Relaxed structures from a DFT study of an In dangling bond (backed by two As and two O) near the interface of Al2O3 on In-terminated InAs(001)

They can include metastable forms and reference structures, such as a clean host or a free molecule. Learned potentials proposed many of the starting structures, and made any amorphous part.

A reaction's end (Al62As40H3In48O104, charge +1), relaxed in r2SCAN:
257
Lattice="12.2171 0 0 0 12.2171 0 -0.1269 -0.2775 28.9809" pbc="T T T"
In 3.282 5.442 0.016
In 2.686 0.176 0.327
In 8.946 6.126 0.545
In 6.303 8.736 0.497
In 11.939 9.036 0.491
In 6.156 2.977 0.602
In 9.214 11.845 0.638
As 1.381 4.181 1.435
As 4.439 7.312 1.636
As 1.457 10.572 1.778
As 10.734 1.329 1.907
As 4.406 1.478 1.863
As 7.4 10.588 1.99
As 7.551 4.562 2.109
As 10.637 7.4 2.061
In 0.076 5.786 3.229
In 2.999 8.953 3.199
In 2.854 3.001 3.323
In 9.158 2.921 3.365
In 9.051 9.024 3.39
In 0.02 12.047 3.445
In 5.894 12.139 3.436
In 5.903 6.027 3.47
As 1.5 7.423 4.789
As 1.483 1.411 4.938
As 7.56 1.397 4.866
As 4.406 4.437 4.93
As 10.714 4.407 4.882
As 7.513 7.529 4.93
As 4.441 10.476 4.865
As 10.62 10.533 4.901
In 9.102 5.949 6.328
In 12.153 8.932 6.338
In 6.016 2.913 6.386
In 6.018 9.047 6.449
In 2.98 12.042 6.406
In 9.068 12.062 6.4
In 12.136 2.874 6.463
In 2.952 5.992 6.467
As 4.521 1.352 7.928
As 7.568 4.446 7.888
As 10.606 7.445 7.912
As 1.429 10.504 7.888
As 10.578 1.36 7.959
As 1.429 4.426 7.977
As 4.529 7.491 7.978
As 7.552 10.563 7.978
In 2.977 2.875 9.438
In 9.052 2.921 9.442
In 9.084 8.979 9.44
In 3.008 9.068 9.432
In 12.111 12.008 9.42
In 6.062 5.932 9.471
In 12.07 5.902 9.483
In 6.041 12.099 9.511
As 1.408 1.346 10.948
As 1.474 7.468 10.855
As 7.554 1.446 11.036
As 4.543 4.349 10.971
As 7.581 7.458 11.019
As 10.616 10.494 10.982
As 4.489 10.59 11.028
As 10.556 4.37 11.07
In 2.989 5.947 12.35
In 0.033 8.979 12.409
In 2.945 -0.073 12.532
In 9.122 -0.115 12.453
In 12.089 2.779 12.539
In 6.015 8.992 12.495
In 6.012 2.898 12.64
In 9.07 5.94 12.604
As 1.495 4.378 13.896
As 10.825 7.416 13.945
As 4.355 7.513 13.914
As 7.451 10.706 13.93
As 1.434 10.553 14.002
As 10.662 1.214 14.187
As 4.419 1.387 14.194
As 7.448 4.511 14.216
In 9.248 9.252 15.008
In 8.773 2.56 15.367
In 3.177 3.276 15.544
In 0.108 5.819 15.507
In 5.67 5.985 15.602
In 2.933 9.126 15.589
H 8.266 7.848 15.684
In 12.047 11.7 15.733
In 5.799 11.913 15.71
O 7.197 1.298 15.986
O 4.768 10.055 16.135
O 11.01 9.908 16.198
H 10.107 7.364 16.319
O 3.975 5.016 16.516
O 11.048 4.866 16.731
O 6.423 7.477 16.937
O 1.388 6.718 16.978
O 1.213 0.072 17.249
O 3.824 7.701 17.173
Al 5.233 8.738 17.227
O 9.949 7.399 17.292
O 2.367 2.625 17.353
O 8.903 2.616 17.427
Al 8.038 7.836 17.547
O 8.748 9.526 17.532
O 1.689 9.61 17.489
Al 3.029 6.124 17.605
Al 7.246 1.324 17.754
O 11.442 1.734 17.796
O 8.235 5.258 17.757
Al 9.941 5.62 17.753
Al 10.639 9.299 17.807
O 5.964 0.086 17.908
Al 0.914 1.68 17.947
Al 1.237 8.063 18.134
O 8.629 0.417 18.448
Al 1.856 11.122 18.407
O 5.907 9.645 18.545
Al 8.154 3.723 18.573
Al 8.755 10.931 18.626
Al 9.967 1.724 18.719
O 6.681 2.741 18.73
O 10.533 10.776 18.805
O 11.866 8.444 18.858
O 3.456 11.344 18.9
Al 2.916 3.153 18.975
O 2.615 4.897 18.965
Al 5.138 11.198 18.974
O 2.385 7.387 19.3
O 7.714 7.568 19.308
O 5.574 5.104 19.388
O 10.064 5.896 19.465
O 1.57 2.151 19.604
O 9.177 3.029 19.853
Al 6.383 6.493 19.903
O 0.825 11.554 19.912
O 8.075 10.217 20.014
O 4.21 2.648 20.095
Al 5.784 3.524 20.056
O 5.288 7.85 20.24
Al 6.599 9.187 20.221
Al 11.242 11.557 20.203
O 10.612 0.964 20.329
O 0.232 6.226 20.348
Al 1.935 5.721 20.43
O 11.525 3.434 20.473
Al 3.568 7.931 20.511
Al 11.144 5.087 20.601
Al 11.62 7.864 20.561
O 5.556 10.756 20.745
Al 9.017 6.655 20.764
Al 0.806 2.821 21.047
O 9.888 8.18 20.956
O 2.988 9.427 21.223
O 7.438 6.087 21.27
Al 10.079 2.421 21.372
Al 1.56 -0.033 21.451
O 3.135 6.517 21.463
Al 8.954 9.737 21.488
O 10.625 10.557 21.543
O 3.315 0.089 21.609
Al 4.232 1.651 21.65
O 6.69 3.589 21.574
O 1.698 4.255 21.572
O 5.932 1.088 21.656
O 10.065 5.574 21.871
O 0.306 8.336 21.933
O 7.363 8.797 21.933
Al 4.103 10.649 21.921
O 0.835 1.426 22.115
Al 6.62 11.762 22.279
O 8.766 1.686 22.355
O 8.289 11.164 22.391
Al 1.673 9.358 22.5
O 0.859 10.964 22.492
Al 7.072 2.192 22.614
Al 7.079 5.163 22.738
O 3.825 2.709 22.936
O 10.985 2.997 22.916
O 5.272 5.176 22.996
Al 4.034 6.426 22.954
O 4.841 7.939 23.087
Al 11.436 10.789 23.123
O 5.373 10.942 23.167
Al 1.482 4.612 23.355
O 0.112 5.655 23.373
Al 6.541 8.164 23.393
Al 8.991 0.222 23.476
O 10.859 0.24 23.518
O 8.461 4.352 23.524
Al 10.405 5.011 23.59
O 3.035 10.399 23.584
Al 12.071 1.728 23.659
O 7.158 0.596 23.798
Al 0.012 7.466 23.8
O 1.792 8.241 23.824
Al 4.783 3.742 23.92
O 2.834 5.596 24.027
O 7.218 6.628 23.992
O 6.339 2.867 24.182
O 11.499 9.377 24.176
O 1.059 3.177 24.279
O 10.464 6.762 24.301
Al 4.274 11.322 24.448
O 6.575 9.097 24.967
O 8.944 11.36 24.971
O 4.487 0.703 25.05
Al 8.343 3.643 25.136
Al 2.679 9.185 25.056
O 0.645 0.923 25.232
Al 6.49 1.298 25.342
O 10.073 4.169 25.339
O 4.502 4.536 25.546
Al 7.498 10.482 25.546
Al 3.402 5.961 25.715
O 0.386 7.538 25.684
O 3.59 7.759 25.741
Al 7.321 6.415 25.787
O 4.219 10.167 25.782
O 8.181 2.02 25.899
Al 1.314 2.488 25.881
Al 12 9.285 25.905
Al 10.451 6.917 26.033
O 1.45 10.165 25.991
O 7.255 4.636 26.165
Al 5.212 8.452 26.186
O 6.45 11.75 26.222
O 11.402 10.935 26.409
Al 0.698 11.798 26.406
O 8.751 7.124 26.501
Al 4.096 1.406 26.628
O 5.848 6.883 26.57
Al 9.72 11.181 26.57
O 5.644 2.257 26.712
O 2.773 2.416 26.734
Al 5.663 4.055 26.776
Al 10.901 4.053 26.874
O 10.741 8.456 26.939
O 8.432 9.977 26.941
O 0.178 3.142 27.025
O 2.296 5.662 27.054
O 11.408 5.734 27.066
Al 5.114 10.995 27.121
Al 0.765 6.615 27.167
Al 8.731 1.796 27.61
O 4.041 -0.013 27.741
O 9.532 0.231 27.715
O 5.513 9.414 27.729
Al 9.107 8.582 27.773
O 10.056 2.915 27.941
O 0.969 0.369 27.989
H 9.109 5.052 28.05
O 5.019 4.264 28.405
O 0.974 7.608 28.535
O 7.546 1.575 28.842
In 11.935 2.043 28.808
O 8.027 7.741 28.944
O 10.014 9.759 28.976

A reaction's end (Al62As40H3In48O104, charge +1), relaxed in r2SCAN:
257
Lattice="12.2171 0 0 0 12.2171 0 -0.1269 -0.2775 28.9809" pbc="T T T"
In 3.283 5.463 0.013
In 2.674 0.202 0.318
In 6.303 8.745 0.504
In 11.942 9.064 0.532
In 6.162 3.027 0.616
In 8.947 6.135 0.583
In 9.227 11.837 0.643
As 1.363 4.218 1.43
As 4.425 7.341 1.653
As 1.447 10.616 1.798
As 10.719 1.376 1.88
As 4.398 1.512 1.854
As 7.391 10.611 1.995
As 10.615 7.448 2.097
As 7.529 4.603 2.154
In 2.989 8.997 3.233
In 2.841 3.032 3.329
In 0.061 5.832 3.26
In 9.145 2.956 3.395
In 9.025 9.064 3.446
In 5.885 12.176 3.448
In 5.878 6.067 3.515
In -0.004 12.107 3.458
As 1.475 7.481 4.822
As 7.537 1.442 4.894
As 10.689 4.461 4.912
As 4.421 10.535 4.895
As 10.598 10.595 4.93
As 1.46 1.465 4.961
As 4.372 4.476 4.96
As 7.48 7.576 4.981
In 5.994 2.962 6.429
In 9.083 6.006 6.391
In 12.122 8.996 6.387
In 9.047 12.121 6.448
In 12.127 2.948 6.502
In 2.933 6.052 6.501
In 5.976 9.099 6.502
In 2.957 12.105 6.453
As 7.528 4.511 7.941
As 1.402 10.564 7.936
As 4.484 1.428 7.986
As 10.559 1.44 7.99
As 1.408 4.513 8.022
As 4.482 7.548 8.04
As 10.576 7.519 7.978
As 7.513 10.626 8.013
In 2.97 2.996 9.51
In 9.036 2.998 9.491
In 9.021 9.047 9.509
In 2.944 9.11 9.514
In 12.099 12.101 9.464
In 6.002 -0.066 9.56
In 6.022 5.994 9.55
In 12.077 6 9.558
As 1.404 1.448 10.986
As 1.422 7.558 11.016
As 10.551 10.618 10.997
As 7.503 1.533 11.059
As 10.563 4.443 11.113
As 4.485 4.471 11.103
As 7.521 7.529 11.1
As 4.445 10.639 11.079
In 9.06 -0.01 12.495
In 12.135 9.126 12.488
In 2.932 0.014 12.569
In 12.078 2.847 12.605
In 2.95 6.068 12.572
In 5.844 8.972 12.61
In 6 2.973 12.71
In 9.07 5.994 12.65
As 7.424 10.715 13.924
As 1.454 4.402 14.042
As 1.26 10.821 14.022
H 7.668 7.539 14.069
As 10.697 7.592 14.053
As 10.593 1.318 14.234
As 4.491 1.376 14.26
As 7.448 4.561 14.267
As 4.409 7.449 14.253
H 7.339 7.722 14.714
In 9.296 9.521 15.234
In 2.925 9.395 15.348
In 8.852 2.761 15.542
In 0.064 5.992 15.527
In 3.231 3.232 15.587
In 6.007 11.967 15.785
In 11.96 11.981 15.959
O 7.319 1.464 16.218
In 6.073 5.812 16.287
O 4.715 10.124 16.251
O 11.088 10.051 16.31
O 4.167 4.807 16.626
O 6.786 7.875 16.646
O 10.762 5.499 16.716
O 1.615 6.623 16.927
Al 5.254 8.67 17.106
O 1.503 -0.026 17.197
O 8.349 10.199 17.188
O 2.443 2.576 17.423
O 1.873 9.462 17.398
O 7.866 5.319 17.502
Al 9.458 6.179 17.537
O 9.41 3.019 17.552
Al 3.188 5.932 17.648
O 4.342 7.269 17.57
O 9.487 7.975 17.597
O 11.633 1.351 17.671
Al 10.756 9.252 17.84
Al 7.78 8.641 17.918
Al 7.299 1.385 17.962
Al 1.126 1.505 18.002
Al 1.321 7.953 18.05
O 6.125 0.058 18.069
Al 2.004 10.965 18.332
O 6.02 9.502 18.512
O 8.803 0.685 18.581
Al 8.784 11.175 18.579
Al 10.349 1.994 18.747
Al 8.419 3.975 18.656
O 6.95 2.897 18.811
O 11.969 8.381 18.803
O 10.492 10.711 18.809
O 2.613 4.82 19.015
Al 5.24 11.077 18.96
O 3.562 11.158 18.951
Al 2.927 3.086 19.068
O 9.547 5.594 19.264
O 5.511 5.102 19.422
O 2.268 7.32 19.359
O 7.531 7.615 19.407
O 1.678 1.938 19.688
O 11.742 3.362 19.671
O 8.13 10.104 19.839
O 0.882 11.427 19.785
Al 6.245 6.506 19.985
O 4.319 2.591 20.065
O 9.341 3.147 20.061
Al 5.856 3.534 20.058
Al 11.318 11.479 20.145
Al 10.887 4.79 20.232
O -0.009 6.052 20.156
O 10.768 0.933 20.319
Al 6.577 9.109 20.314
Al 1.76 5.645 20.385
O 5.202 7.862 20.39
Al 11.628 7.724 20.494
Al 3.472 7.84 20.517
Al 8.938 6.594 20.721
O 5.624 10.671 20.74
O 9.885 8.087 20.82
Al 0.56 2.711 20.991
O 2.967 9.366 21.212
Al 1.653 -0.1 21.295
O 7.366 6.081 21.3
Al 9.972 2.163 21.395
Al 8.988 9.704 21.387
O 3.399 -0.004 21.546
O 1.498 4.186 21.514
O 3.005 6.428 21.473
O 10.647 10.494 21.483
O 5.971 1.024 21.631
Al 4.255 1.586 21.603
O 6.709 3.552 21.606
O 10.073 5.493 21.685
O 0.308 8.203 21.883
Al 4.112 10.558 21.895
O 7.399 8.801 21.969
O 1 1.305 22.063
O 11.32 2.81 22.326
O 0.869 10.909 22.35
O 8.324 11.186 22.261
Al 6.618 11.69 22.265
O 8.763 1.679 22.524
Al 1.65 9.302 22.454
Al 7.028 2.13 22.626
Al 7.025 5.132 22.747
O 3.857 2.628 22.904
Al 3.952 6.368 22.94
O 5.214 5.132 22.965
Al 11.469 10.778 23.048
O 4.803 7.867 23.117
O 5.377 10.85 23.146
Al 1.355 4.568 23.28
O 0 5.641 23.398
Al 6.507 8.127 23.407
Al 8.971 0.131 23.518
O 10.866 0.216 23.459
Al -0.003 1.6 23.522
O 8.49 4.42 23.482
Al 10.307 5.223 23.495
O 3.019 10.362 23.561
Al -0.001 7.479 23.746
O 7.127 0.494 23.804
O 1.78 8.202 23.797
Al 4.76 3.695 23.9
O 2.742 5.509 24.006
O 7.169 6.589 24.007
O 11.548 9.385 24.108
O 6.355 2.844 24.163
O 0.956 3.113 24.201
O 10.364 6.887 24.213
Al 4.268 11.275 24.415
O 4.506 0.653 25.018
Al 2.68 9.148 25.025
O 6.551 9.056 24.978
O 8.945 11.26 24.968
O 0.716 0.844 25.15
Al 8.363 3.621 25.069
O 10.131 4.115 25.173
Al 6.487 1.252 25.338
O 4.502 4.531 25.513
O 0.311 7.515 25.632
Al 7.47 10.438 25.569
Al 3.334 5.901 25.682
O 3.572 7.701 25.72
O 8.193 1.987 25.832
Al 1.304 2.438 25.801
Al 7.309 6.385 25.801
O 4.203 10.127 25.76
Al 11.992 9.291 25.86
Al 10.442 6.956 25.968
O 1.449 10.122 25.971
O 7.273 4.596 26.13
Al 5.187 8.4 26.2
O 6.439 11.72 26.237
O 11.404 10.948 26.36
Al 0.719 11.77 26.379
O 8.751 7.08 26.497
Al 4.09 1.383 26.581
O 2.788 2.423 26.604
O 5.86 6.857 26.616
Al 9.716 11.103 26.606
O 5.634 2.239 26.666
Al 5.662 4.038 26.748
Al 10.927 4.023 26.737
O 10.685 8.504 26.843
O 0.2 3.125 26.952
O 2.247 5.649 27.043
O 11.362 5.718 26.976
O 8.378 9.945 26.972
Al 0.717 6.602 27.128
Al 5.079 10.967 27.108
Al 8.727 1.788 27.558
O 4.008 -0.024 27.706
O 9.482 0.201 27.695
O 5.465 9.389 27.732
O 10.068 2.905 27.811
Al 9.095 8.554 27.762
O 0.975 0.384 27.944
H 9.123 5.014 28.122
O 5.005 4.258 28.372
O 0.891 7.634 28.469
O 7.541 1.667 28.794
In 11.934 2.077 28.765
O 10.039 9.778 28.911
O 8.027 7.742 28.951

A reaction's end (Al62As40H3In48O104, charge +1), relaxed in r2SCAN:
257
Lattice="12.2171 0 0 0 12.2171 0 -0.1269 -0.2775 28.9809" pbc="T T T"
In 3.288 5.427 0.025
O 10.135 10.027 0.002
In 2.691 0.164 0.327
In 8.95 6.121 0.531
In 6.31 8.732 0.499
In 11.938 9.031 0.475
In 6.166 2.957 0.594
In 9.208 11.844 0.62
As 1.385 4.168 1.437
As 4.445 7.304 1.633
As 1.459 10.559 1.769
As 10.735 1.314 1.904
As 4.411 1.469 1.858
As 10.645 7.39 2.046
As 7.409 10.582 1.99
As 7.56 4.551 2.093
In 0.08 5.781 3.22
In 3.002 8.944 3.189
In 2.862 2.992 3.32
In 9.164 2.914 3.355
In 9.065 9.011 3.377
In 0.026 12.034 3.436
In 5.898 12.132 3.43
In 5.912 6.015 3.458
As 1.504 7.418 4.783
As 1.489 1.398 4.927
As 7.564 1.394 4.857
As 4.416 4.428 4.924
As 10.715 4.403 4.872
As 7.525 7.515 4.915
As 4.442 10.47 4.855
As 10.629 10.519 4.895
In 9.1 5.933 6.328
In 12.166 8.928 6.339
In 6.024 2.907 6.385
In 12.143 2.87 6.441
In 6.034 9.044 6.421
In 2.985 12.035 6.4
In 9.069 12.049 6.381
In 2.959 5.985 6.454
As 4.525 1.344 7.924
As 10.584 1.351 7.926
As 7.572 4.429 7.902
As 10.605 7.44 7.899
As 4.554 7.484 7.946
As 1.444 10.499 7.895
As 1.436 4.415 7.958
As 7.548 10.563 7.965
In 2.981 2.87 9.428
In 9.055 2.874 9.435
In 9.082 8.976 9.418
In 3.062 9.066 9.409
In 12.116 12.023 9.402
In 6.059 5.932 9.469
In 12.072 5.89 9.456
In 6.042 12.095 9.511
As 1.512 7.454 10.785
As 1.411 1.35 10.947
As 10.591 10.527 10.947
As 10.57 4.331 11.033
As 4.531 4.352 10.968
As 7.575 7.472 11.008
As 4.511 10.586 11.048
As 7.56 1.415 11.057
In 2.947 5.926 12.349
In 0.068 9.018 12.267
In 2.943 -0.075 12.528
In 9.062 5.901 12.53
In 6.05 9.012 12.538
In 9.096 12.059 12.511
In 12.102 2.782 12.551
In 6.021 2.91 12.62
As 10.981 7.303 13.716
As 4.335 7.514 13.869
As 1.47 4.384 13.952
As 1.386 10.554 13.965
As 7.574 10.579 14.069
As 10.638 1.229 14.19
As 4.432 1.393 14.172
As 7.44 4.54 14.194
In 9.458 8.93 14.926
In 8.753 2.599 15.36
In 3.2 3.281 15.54
In 0.083 5.89 15.54
In 2.915 9.132 15.513
In 5.66 6.031 15.578
H 8.376 7.731 15.718
In 11.985 11.676 15.699
In 5.793 11.95 15.721
O 7.179 1.343 16.01
O 4.712 10.118 16.106
O 10.952 9.885 16.25
O 4.006 5.015 16.524
H 7.85 10.219 16.456
O 10.942 5.207 16.814
O 6.384 7.622 16.79
O 1.409 6.722 16.997
O 3.782 7.708 17.127
O 1.128 0.077 17.22
Al 5.148 8.795 17.204
O 2.389 2.606 17.342
O 8.12 9.879 17.331
O 8.914 2.735 17.406
O 1.73 9.639 17.48
Al 3.048 6.11 17.614
Al 7.928 7.95 17.566
O 9.727 7.818 17.686
Al 7.231 1.408 17.777
O 11.449 1.852 17.782
O 8.183 5.451 17.808
Al 9.85 6.026 17.801
Al 0.912 1.698 17.926
Al 10.802 9.218 17.868
O 6 0.103 17.958
Al 1.356 8.079 18.143
O 8.647 0.521 18.434
Al 1.831 11.164 18.381
Al 8.201 3.862 18.55
O 5.636 9.647 18.619
Al 8.664 11.035 18.608
Al 9.975 1.826 18.701
O 6.712 2.856 18.717
O 10.411 10.69 18.78
O 12.026 8.475 18.938
O 3.395 11.54 18.901
Al 2.934 3.129 18.967
O 2.615 4.87 18.963
Al 5.065 11.27 19.01
O 2.457 7.352 19.304
O 7.474 7.75 19.274
O 5.525 5.167 19.45
O 10.034 5.92 19.537
O 1.587 2.127 19.592
O 9.195 3.105 19.847
O 0.763 11.543 19.876
Al 6.365 6.542 19.958
O 8.035 10.217 19.96
O 4.231 2.655 20.09
Al 5.789 3.573 20.061
Al 6.535 9.188 20.197
Al 11.179 11.542 20.159
O 10.582 0.963 20.286
O 0.248 6.193 20.342
Al 1.955 5.692 20.438
O 5.254 7.851 20.406
O 11.546 3.393 20.478
Al 11.161 5.044 20.554
Al 11.643 7.832 20.587
Al 3.547 7.931 20.571
O 5.534 10.814 20.77
Al 9.111 6.594 20.942
Al 0.834 2.797 21.04
O 9.892 8.164 20.996
O 2.964 9.447 21.235
O 7.483 6.102 21.272
Al 1.534 -0.052 21.413
Al 10.081 2.426 21.365
O 3.086 6.525 21.52
Al 8.914 9.739 21.455
O 10.599 10.549 21.515
O 3.289 0.104 21.62
O 6.693 3.611 21.581
O 1.717 4.229 21.574
O 5.918 1.113 21.669
Al 4.219 1.667 21.654
O 10.151 5.497 21.91
O 7.343 8.825 21.94
Al 4.079 10.672 21.945
O 0.312 8.288 21.975
O 0.82 1.404 22.103
O 8.762 1.695 22.337
O 8.271 11.191 22.341
Al 6.592 11.771 22.265
Al 1.662 9.355 22.529
O 0.839 10.946 22.462
Al 7.072 2.206 22.617
Al 7.082 5.163 22.744
O 3.809 2.734 22.935
O 10.985 2.99 22.935
O 5.275 5.19 23.003
Al 4.028 6.433 22.987
Al 11.417 10.776 23.1
O 4.819 7.945 23.181
O 5.361 10.953 23.184
Al 8.98 0.221 23.449
Al 1.524 4.574 23.364
O 0.155 5.614 23.42
Al 6.533 8.177 23.399
O 10.85 0.231 23.497
O 8.455 4.337 23.529
Al 10.484 4.944 23.619
O 3.015 10.415 23.601
Al 12.073 1.706 23.656
O 7.161 0.603 23.793
Al 0.037 7.431 23.808
O 1.81 8.232 23.846
Al 4.779 3.753 23.927
O 7.234 6.637 23.977
O 2.852 5.575 24.056
O 6.323 2.864 24.187
O 11.503 9.38 24.172
O 1.075 3.14 24.277
O 10.489 6.728 24.298
Al 4.262 11.33 24.463
O 8.941 11.352 24.945
O 6.581 9.096 24.976
O 4.488 0.711 25.06
Al 8.354 3.64 25.139
Al 2.687 9.179 25.079
O 0.64 0.902 25.233
Al 6.488 1.3 25.339
O 10.09 4.141 25.344
Al 7.499 10.483 25.541
O 4.513 4.529 25.563
Al 3.418 5.956 25.742
O 0.384 7.527 25.689
Al 7.333 6.415 25.773
O 3.578 7.756 25.79
O 4.22 10.164 25.789
O 8.18 2.02 25.902
Al 1.315 2.465 25.886
Al 12.001 9.279 25.899
Al 10.467 6.912 26.03
O 1.452 10.153 26.007
O 7.269 4.637 26.165
Al 5.215 8.445 26.184
O 6.454 11.75 26.221
O 11.402 10.926 26.407
Al 0.698 11.783 26.412
O 8.763 7.127 26.484
Al 9.723 11.188 26.543
Al 4.104 1.406 26.643
O 5.852 6.872 26.55
O 5.654 2.254 26.728
O 2.77 2.402 26.748
Al 5.68 4.054 26.783
Al 10.906 4.043 26.888
O 10.75 8.449 26.946
O 8.444 9.981 26.931
O 0.176 3.121 27.027
O 2.299 5.644 27.068
O 11.414 5.723 27.07
Al 5.124 10.988 27.126
Al 0.773 6.604 27.172
Al 8.735 1.789 27.609
O 4.051 -0.02 27.748
O 9.547 0.231 27.698
O 5.526 9.407 27.728
Al 9.11 8.582 27.764
O 0.971 0.355 27.993
O 10.054 2.912 27.955
H 9.112 5.053 28.032
O 5.033 4.26 28.412
O 0.981 7.593 28.542
O 7.559 1.543 28.848
In 11.936 2.025 28.811
O 8.026 7.733 28.928
